rock-salt ZnO (Fm-3m), Y substituting for Zn, 6.25% Y | HSE06 | calculated maximum gap around the Fermi energy 2.359 eV | calculated energy gap between occupied and unoccupied states 0.000 eV [experiment: undoped ZnO (P63mc): band gap 3.2 eV (bulk)]
Ti8C3N4 (C2/m), Si atom occupying a C lattice site (SiC) (site 2 of 2), 1 in 6 | r2SCAN | substitutional energy 4.48 eV
B2 IrAl (Pm-3m), Pb substituting for Ir, 1 in 16 | MS0 (remark: doubtful: it includes the strain energy of another functional's geometry) | substitutional energy 5.87 eV
Ca2Ni3AgSb4 (P-4m2), Pt atom occupying an Ag lattice site (PtAg), 1 in 4 | r2SCAN+SOC (remark: doubtful: it includes the strain energy of another functional's geometry) | substitutional energy -0.94 eV
Co2PdNi5 (R3m), (11-20) facet, 5.0 Å film | r2SCAN | WF 4.45 eV
VOF3, sheet | r2SCAN | valence band maximum below the vacuum level 10.25 eV
In5Ga3PAs7 (Pmm2), Si substituting for Ga (next to 3 As and 1 P), 1 in 6 | r2SCAN | unit-cell edge length a 4.183 angstrom | cell length b 8.418 angstrom | c 11.79 angstrom | average bond length at the dopant site (4 nearest neighbors) 2.404 angstrom | per-atom volume change ΔV/V_0 0.111 %
Mn2Co8Al3In3 (Pm) | HSE06 | net magnetic moment μ 1.10 μB per atom
AgIn2 (Fm-3m), neutral In vacancy, 24-atom cell, In-rich | MS-PBEl (remark: doubtful: it includes the strain energy of another functional's geometry) | formation enthalpy 1.05 eV
Na4H8InBO8Cl2 (P-4m2) | PBEsol | electron band mass 0.51 m_e
AgPd2AuO4 (P2/m), neutral Ag antisite on the Pd site (AgPd) (6-fold site), 24-atom cell | HSE06 | calculated maximum gap around the Fermi energy 0.240 eV | calculated energy gap between occupied and unoccupied states 0.000 eV
YSc4Ir5 (P4/mmm), (110) surface, 9.1 Å film | N12 (remark: doubtful: it includes the strain energy of another functional's geometry) | surface energy σ 2.03 J/m²